crystal; symmetry; case; method; remark; result
zinc-blende GaAs; F-43m; Si on As's site next to Te on As's site, charge 0; r²SCAN; -; "average net Bader charge of 4 arsenic atoms at a distance of 5.3 Å from the defect centre -0.67 e; Bader partial charge q on one arsenic atom lying 6.0 Å from the defect center -0.67 e"
pristine In0.5Ga0.5As(110); -; "surface As atom (bonded to H, 2 Ga and In; 0.6 Å below the adsorbate-free surface's top heavy atom) beside reacted HBr (split into Br (on In) and H (on As)), coverage 0.69 per nm²"; r²SCAN on r²SCAN+rVV10 geometries; "the alloy is an ordered stand-in; other products may be lower"; "initial-state Bader charge of As (no core hole) -0.32 e; atoms-in-molecules (AIM) charge on As with the core vacancy present and its charge counted -0.42 e"